First-principles data

NbTaTi$_3$, (110) slab, about 10 Å thick (on the ordered crystal's own axes), with Hf for the outermost Nb / PBEsol / mean NN distance: 2.699 angstrom / separation of the outermost nuclei along the surface normal: 8.820 angstrom / nearest-neighbour distance from a substitution site to the rest of the slab: 2.781 angstrom
VTi$_2$Si$_3$ (010) (No. 38), 7.5 Å film / HSE06 / calculated band gap E$_g$: 0.00 eV
MgScSe2 (R3m), Cl substituting for Se (site 1 of 2), 1 in 14 / r2SCAN / N(E) within ~0.4 eV of E$_F$: 0.500 states/eV per atom
CrW$_2$V$_5$ (No. 139), Ni$_{Cr}$, 1 in 4 / r2SCAN / unit-cell parameter a: 4.265 angstrom / unit cell dimension c: 11.95 angstrom / doped-site bond distance d$_{avg}$, averaged over the 8 nearest neighbours: 2.605 angstrom / ΔV/V (per-atom volumes): -0.110 %
TiHf$_3$S$_2$Se$_6$ (No. 156), Bi$_{Se}$ (site 4 of 6), 1 in 18 / optB88-vdW (remark: doubtful: it includes the strain energy of another functional's geometry) / substitution energy: 2.94 eV
monoclinic aluminum orthoniobate (110), 3.6 Å film / rVV10 (remark: doubtful: it includes the strain energy of another functional's geometry) / surface formation energy: 0.90 J m-2
Rh$_3$Ru (0001) (No. 194), 8.6 Å film / r2SCAN+SOC / N(E) within ~0.2 eV of E$_F$: 1.470 states/eV per atom
TiWMo4Cr2C8 (Fmm2) / mBEEF / N(E) within ~0.4 eV of E$_F$: 0.446 states/eV per atom
Hg2AsCl2 (C2/m), neutral Hg-on-Cl antisite (site 2 of 3), 40-atom cell, from the pure elements / PET-OMAD-S (machine-learned potential) / E$_{form}$: 1.41 eV
Sc2CrH6 (Fm-3m), Mn substituting for Cr, 1 in 4 / MS0 (remark: doubtful) / total magnetic moment per cell: 0.109 Bohr magnetons / highest spin moment of any atom: 0.014 Bohr magnetons
Ag$_3$CrS$_4$ (No. 121), Br$_{S}$, 1 in 16 / vdW-DF-C09 (remark: doubtful: it includes the strain energy of another functional's geometry) / substitution energy: -0.28 eV
SnSrTeO$_6$ (No. 149), Nb$_{Sn}$, 1 in 6 / r2SCAN / unit-cell parameter a: 5.332 angstrom / unit cell dimension c: 5.349 angstrom / doped-site bond distance d$_{avg}$, averaged over the 6 nearest neighbours: 2.035 angstrom / ΔV/V (per-atom volumes): 0.166 %
ZrS2I2 (P-1), sheet, 3 layers / LDA / calculated minimum direct energy gap: 1.219 eV
Ti2TaNbN4 (I4/mmm), (100) surface, 8.6 Å film / PBEsol / N(E) within ~0.2 eV of E$_F$: 0.485 states/eV per atom
V$_6$SiC$_3$ (No. 11), In$_{Si}$, 1 in 4 / r2SCAN / unit-cell parameter a: 8.690 angstrom / b-axis length: 2.893 angstrom / unit cell dimension c: 9.138 angstrom / doped-site bond distance d$_{avg}$, averaged over the 8 nearest neighbours: 2.749 angstrom / ΔV/V (per-atom volumes): 3.533 %
InGeI$_3$ (No. 63) / PBEsol / wavenumber of the lowest-lying optical phonon at the Brillouin zone centre (negative if imaginary): 17.66 cm⁻¹
Co$_2$La$_2$Si (No. 166) / r2SCAN+SOC / N(E) within ~0.4 eV of E$_F$: 0.973 states/eV per atom
Zn$_3$Be$_2$SSe$_4$ (010) (No. 8), 3.8 Å film / r2SCAN / surface formation energy: 0.33 J m-2
GaMg$_2$Ba$_2$ (010) (No. 15), 11.1 Å film / r2SCAN / work function Φ: 2.99 eV
PdPtFe$_2$Si$_2$ (No. 99), Cr$_{Fe}$, 1 in 8 / PBEsol / substitution energy: 0.84 eV
Ga$_2$CoZr (010) (No. 63), 9.4 Å film / HSE06 / work function Φ: 3.48 eV
1T-stannic selenide (No. 164), Ag$_{Sn}$, 1 in 9 / r2SCAN+rVV10 / unit-cell parameter a: 3.857 angstrom / unit cell dimension c: 5.938 angstrom / doped-site bond distance d$_{avg}$, averaged over the 6 nearest neighbours: 2.795 angstrom / ΔV/V (per-atom volumes): -2.939 %
CuCo$_7$Nb$_3$Ti (No. 160) / HSE12s / N(E) within ~0.4 eV of E$_F$: 0.551 states/eV per atom
PdPtZr$_6$ (100) (No. 139), 9.3 Å film / r2SCAN+D3(BJ)-ATM / work function Φ: 3.80 eV